Calculated properties

According to r2SCAN+rVV10, a freestanding ZrO2 membrane with (101) faces and 6 cation layers, derived from the tetragonal P42/nmc polymorph (indexed on a 3.6 × 3.6 × 5.2 Å cell, with 2 H2O taken up on each face, doped with 1 Ti for Zr per 45 Å² cell, dopants in the outermost cation layer) (remark: this method missed its lab check) has an E_seg (vs. middle of the film, negative = favorable) of -0.458 eV per Ti. At the RPBE//rev-vdW-DF2 level, the reaction Ir(CH2CHCHCH2)(Cp)* → Ir(Cp)* + CH2CHCHCH2* on Ir(211) precovered with 5.5 H per nm² (1.82 nm² surface supercell) shows an activation energy (Ea) relative to the adsorbed reactant state of 0.17 eV, an energy of the activated complex relative to the reactant in the gas phase of -1.02 eV and a coverage-induced shift of the transition-state energy from its clean-surface value, both relative to the gas phase of 0.68 eV. According to HSE06, Hf on Al's site next to a vacancy of Al in α-Al2O3 in R-3c (charge -3, spin 1/2, about C1 symmetry, nucleus: Al with 6 O at 1.85 to 2.01 Å, 3.62 Å from the atom with the most spin) (remark: the isotropic part lacks core polarization) has a smallest-magnitude principal value of the ²⁷Al hyperfine tensor of 28.7 MHz, an intermediate-magnitude principal value of the ²⁷Al hyperfine tensor of 28.9 MHz and an aluminum-27 A-tensor principal value with the largest magnitude of 33.3 MHz. According to r2SCAN, the lanthanum–aluminum complex (La_{Zr}–Al_{Zr}) in baddeleyite (O2Zr) (in the q = -2 charge state) has a Bader charge of one O atom 1.0 Å from the defect center of -1.43 e, a Bader charge of one O atom 2.0 Å from the defect center of -1.39 e, a Bader charge of one O atom 2.3 Å from the defect center of -1.40 e, a Bader charge of one O atom 2.6 Å from the defect center of -1.35 e, a Bader charge of one Zr atom 2.9 Å from the defect center of 2.63 e and a Bader charge of one Zr atom 3.0 Å from the defect center of 2.65 e. According to DD-r2SCAN, an osmium-on-gallium substitution (Os_{Ga}) in monoclinic Ga2O3 (6-coordinate Ga site, mean Ga–O bond length 2.00 Å, spin-only moments 3 μB (charge +2) and 2 μB (charge +1)) (remark: from an extrapolated curve; such barriers missed their lab check, and real ones can be far lower) has a classical barrier to electron trapping by the defect in charge state +2, from configuration-coordinate curves of 1.17 eV. According to HSE06-D3(BJ)//r2SCAN+rVV10 with a ωB97M-V cluster correction, the reaction GeCl3* + H* → GeCl2* + HCl(g) (elimination from an adsorbed fragment; the group's Cl leaves with the other site's H) at two bonded surface atoms (Si-GeCl3 and Si-H) on otherwise H-covered Si(110) (1.25 nm² cell) (remark: not checked against measurements) has an energy of reaction including desorption of the gaseous product of 2.35 eV, a reaction energy with the products still adsorbed of 2.20 eV and an energy required to desorb the gaseous product of 0.15 eV. At the r2SCAN level, the hydrogen–calcium complex (H_{i}–Ca_{Ga}) in GaN (in the q = 0 charge state) (remark: such values missed their lab check, which had only other elements) shows an initial-state Ga 2p BE shift vs. pristine bulk (one atom, 2.1 Å from defect center) of 0.39 eV, a mean initial-state Ga 2p binding energy shift of 2 atoms at 2.2 Å from the defect centre, relative to the pristine crystal of 0.42 eV and a mean initial-state Ga 2p binding energy shift of 3 atoms at 3.9 Å from the defect centre, relative to the pristine crystal of 0.16 eV. At the r2SCAN ΔSCF on r2SCAN+rVV10 geometries level, a Br atom (bonded to 2 Zn of the surface; accepting an H bond from O) of reacted HBr (split into Br (on Zn) and H (on O)) on fluorinated wurtzite ZnO(10-10) with 11.9 F per nm² (coverage 0.75 × 10¹⁴ cm⁻²) (remark: not checked against measurements; the surface is metastable, as it has a lower form; other products may be lower) shows an EB(Br 3d5/2) − EB(Br 3d5/2, Br bonded to H in HBr gas) of -1.96 eV, a Br 3d5/2 CLS in the initial-state approximation, relative to Br bonded to H in isolated HBr molecules of 0.38 eV and a Br 3d5/2 core-level shift minus its initial-state part, relative to Br bonded to H in gas-phase HBr of -2.34 eV. According to rev-vdW-DF2 with HSE06 band edges, the sodium interstitial (Na_{i}) in MgSe8Zn7 in F-43m (ordered alloy, elemental reference states for all atomic chemical potentials) (remark: a lower state may be missing; not checked against measurements) has a defect formation enthalpy with the Fermi energy at midgap of -0.21 eV and a stable charge state q at midgap EF of 1 e. According to LAK on r2SCAN geometries, an O atom (bonded to 3 Ga; 3.00 Å from the defect) at an O vacancy (charge 0; the missing O was bonded to 2 Ga and 1 Zn; nearest metals Ga at 1.4 Å, Ga at 1.6 Å, Zn at 2.4 Å, Ga at 3.1 Å and Ga at 3.3 Å) in amorphous gallium-zinc oxide (2:1 Ga:Zn) (remark: such values missed their lab check; a learned potential made the glass) has a C_Q(¹⁷O) of 5.98 MHz. At the r2SCAN level, wurtzite GaN with Sr on 25% of the cation sites and Ti on 25% of the cation sites (stress-free, one quasi-random Ga24Sr12Ti12N48 cell) (remark: the same calculation in HSE06 missed its lab check) shows a calculated energy gap (counting any defect levels) of 1.69 eV. At the r2SCAN+rVV10//rev-vdW-DF2 level, SiO/Mo3Si(110) (Si-terminated, Si precoverage 17.7 nm⁻²) (1.35 nm² surface supercell) (remark: the same calculation in rev-vdW-DF2 missed its lab check on clean surfaces; the surface itself rearranges; the search may have missed a lower arrangement of the layer) shows an Ead (negative = bound) of -3.15 eV and an E_ads − E_ads(clean surface), positive if weaker of -0.04 eV. At the rev-vdW-DF2 level, one platinum atom incorporated substitutionally on the silicon sublattice of tetragonal MoSi2 at 4.5 Å below the Mo/Si-terminated (110) surface shows a height of the platinum atom over the uppermost atoms of the pristine surface of -4.53 Å, a deviation of the platinum atom from the regular lattice position of 0.12 Å, a shortest Pt–Si distance of 2.50 Å, a shortest Pt–Mo distance of 2.68 Å, a Bader charge of the platinum atom of -1.17 e and a Δr_max (host atoms) of 0.17 Å. At the r2SCAN level, Bi migration by the vacancy mechanism in NiAl in Pm-3m (starting from Bi on Ni's site and a vacancy of Ni, whose lowest pair has Bi moved to Al's site) (remark: not checked against measurements; an upper bound; activation energies built on it missed their lab check) shows a migration barrier in all three dimensions of 2.58 eV and a peak energy of the highest impurity–vacancy exchange step, measured from the most strongly bound impurity–vacancy pair of 1.30 eV. At the PBEsol on r2SCAN geometries level, vacancy-mediated iridium diffusion in Al3Ti in I4/mmm (from substitutional Ir on the Al sublattice plus an Al vacancy, the most stable pair having Ir on an Ti site) (remark: not checked against measurements; activation energies built on it missed their lab check) shows a migration energy in the (001) plane of 1.37 eV, an upper-bound activation energy for migration in three dimensions of 1.95 eV and a peak energy of the highest impurity–vacancy exchange step, measured from the most strongly bound impurity–vacancy pair of 1.37 eV. According to BEEF-vdW on rescaled rev-vdW-DF2 geometries, inward migration of atomic oxygen at the (10-10) surface of ruthenium (weakest-bound O_ads of 10 per cell (14.4 atoms nm⁻²), starting in the first 2.15 Å below the surface and ending 2.15–4.3 Å below it, both at minimum-energy sites, coadsorbates staying on the surface) (remark: not checked against measurements) has an overall barrier height excluding zero-point energy of 2.12 eV.